DFT results

(310) skutterudite IrP3 surface in #204, terminated by P (out of 3 P) over 2 Ir, from the bulk band edges / HSE06 / ionisation energy 4.5 eV
B2O3-II, missing B atom / r²SCAN with HSE06 band edges / FWHM at 300 K of the luminescence from electron capture by a centre of charge -2 1.06 eV
(100) cubic RbCdF3 surface, terminated by half a layer of RbF over CdF2, from the bulk band edges / HSE06 / conduction band minimum below the vacuum level 2.0 eV
Sn2As2Se5 in #164 / r²SCAN+rVV10 / electron affinity of the monolayer 4.74 eV / monolayer thickness t (top to bottom atomic plane) 13.54 Å / single-layer strain on separation from the parent crystal -0.3 % / center-to-center distance between adjacent layers in the bulk 16.29 Å / d_min (interlayer, atom to atom) 3.61 Å
(010) Te2SeO7 surface in #31, terminated by O over Se, 2 O and O / r²SCAN+rVV10 / Δz of surface O (positive away from the slab center) -0.16 Å
(001) NpPd2Si2 surface in #139, terminated by Si over 2 Pd / r2SCAN / work function φ 4.6 eV
V0.25Cr0.75O2 in #51, statistically disordered mixed crystal / r²SCAN+U (remark: The cell didn't keep the structure that is given, since the atoms of one kind of site moved 0.10 Å together, so its values are those of a distorted form) / V/N 10 Å³ per atom
Ni3Mo2O8(TeO3) in C2/m, (11-1) surface, ending in O over O and O / r²SCAN+U / E_surf 0.6 J m-2
(10-10) Ti6SiAs2 surface in #189, terminated by Ti over As / r2SCAN / Δz of surface Ti (positive away from the slab center) -0.25 Å
(10-10) MgZnCoF6 surface in #163, terminated by ZnCoF4 over Mg2F4 / r²SCAN+U / local magnetic moment of the topmost Co atoms 2.52 μ_B
kyanite-type Al2GeO5 in P-1, (001) surface, ending in 2 O over Al, from the bulk band edges / HSE06 / conduction band minimum below the vacuum level 2.9 eV
BaSr2MgSi2O8 in #164, Al-on-Si substitution / r²SCAN with HSE06 band edges / zero-phonon line (ZPL) for electron capture at q = 0 5.49 eV / reorganisation energy λ for electron capture by a centre of charge 0 1.00 eV / average phonon energy for electron capture in charge state 0 58 meV / lower bound to the Huang-Rhys S factor for electron capture at a centre in charge state 0 17.2 / classical barrier for nonradiative electron capture in the 0 charge state 5.05 eV / photoluminescence peak energy for radiative recombination of a conduction-band electron with the defect in charge state 0 4.49 eV
alpha-ZrI2, missing Zr atom, site 2e at 0.69 0.25 0.0 / r²SCAN+rVV10 with HSE06 band edges (remark: further charges may be stable) / E(0/−) - E_VBM 0.56 eV / E_CBM - E(0/−) 0.09 eV
(001) Ba2PtO3 surface in #71, terminated by O over Ba / r2SCAN / Δz of surface O (positive away from the slab center) -0.03 Å
ErCuS2 in #62, F-on-S substitution, site 4c at 0.3 0.25 0.26 / r²SCAN with HSE06 band edges (remark: 4f levels left out) / E(+/−) - E_VBM 2.33 eV / E_CBM - E(+/−) 0.33 eV
CaGa2As2 in P63/mmc, Sn on As's site / HSE06 / E(0/−) - E_VBM 0.00 eV / E_CBM - E(0/−) 0.48 eV